Calculated properties

| crystal | space group | system | method | result |
|---|---|---|---|---|
| BaMg5Al2 | Immm | - | DFT-r2SCAN | enthalpy of formation -0.11 eV per atom |
| Mo6PtAl | P-4m2 | neutral molybdenum-on-aluminum antisite (Mo_Al), cell size N_atoms = 32 | r2SCAN+D3(BJ)-ATM | electronic density of states near the Fermi level (within about 0.4 eV) 0.714 states/eV per atom |
| U2Co2Sn(100) slab | P4/mbm | 3.6 Å thick | optPBE-vdW | computed band-gap energy 0.00 eV |
| lanthanum indium oxide(11-20) slab | P6_3/mmc | 7.6 Å thick | TM | computed band-gap energy 2.29 eV |